First-principles data

| Compound | Space group | System | Theory | Remark | Result |
|---|---|---|---|---|---|
| Sr2Pd2Bi3 (100) surface | C2/m | slab thickness = 5.3 Å | GGA-PBEsol | - | near-Fermi-level density of states (DOS, window half-width ≈ 0.2 eV) 0.330 states/eV per atom |
| TiIrAu | C2/m | Ag substituting for Ir, 1 in 12 | HSEsol | - | near-Fermi-level density of states (DOS, window half-width ≈ 0.4 eV) 0.362 states/eV per atom |
| Ti2FeIr | Fm-3m | (110) surface, 6.4 Å film | r²SCAN+SOC | doubtful | near-Fermi-level density of states (DOS, window half-width ≈ 0.2 eV) 0.790 states/eV per atom; largest on-site spin moment 2.046 Bohr magnetons; largest absolute orbital contribution to an atom's magnetic moment 0.066 Bohr magnetons |
| V8Ga2PbSi | I4/mmm | - | PET-OMAD-S (machine-learned potential) | - | mean atomic volume 14.0 A^3/atom |